Calculated properties

RPBE//r2SCAN+rVV10 run on NiCl₂(101̄4) with one added NiCl₂ unit, reaction Ni* + 2 Cl* + H(Me2amd)(g) → NiCl(Me2amd)(g) + HCl(g) (Me2amd = N,N'-dimethylacetamidinate) at the added Ni atom (originally bonded to 4 Cl), 1.44 nm² supercell (remark: r2SCAN+rVV10 missed its lab check on which materials etch; its electronic state is in doubt) finished: ΔE_rxn per atom removed (overall reaction) = 0.45 eV